Calculated properties

BaAgPS4 in I-4, no. 82
functional: PBEsol+D3
remark: doubtful: it relaxed to a cell whose proportions differ from the given one's by over 8%
formation energy per atom: -0.87 eV/atom

YAlGeO5 in Pbam, no. 55, +3% biaxial strain in the (010) plane
functional: DFT-PBEsol
volume per atom: 11.0 Å³/atom

PdAuAg2Si6 (palladium gold silver silicide) in P2, no. 3
functional: optB86b-vdW
N(E) within ~0.2 eV of E_F: 0.328 states/eV per atom

Eu2MnH6 (europium manganese hydride) in P-3m1, no. 164
functional: MACE-MPA-0 (machine-learned potential)
lowest ω_opt(Γ) (< 0 if imaginary): 98.03 1/cm

Ti2ZnN MAX phase
functional: PBEsol+DMFT
largest persistent d-electron local moment in the paramagnet: 0.111 μ_B
largest instantaneous d-shell magnetic moment: 1.575 μ_B
m*/m_band: 1.188

Cs2KTiF6 (cesium potassium titanium fluoride) in Fm-3m, no. 225, -0.75% biaxial strain in the (111) plane
functional: DFT-r2SCAN
net magnetization: 0.10 μB/atom

BaAu4Bi4 intermetallic in I4/m, no. 87
functional: DFT-PBEsol
single-crystal elastic constant C44: 6.12 GPa
VRH Poisson's ratio: 0.421
longitudinal sound velocity v_l (polycrystalline): 2.235 km s⁻¹
aggregate shear-wave velocity V_S: 0.824 km s⁻¹
Debye temperature (elastic): 92.60 K

SrPtAl intermetallic in P213, no. 198
functional: PET-OMat-S (machine-learned potential)
volume per atom: 25.7 Å³/atom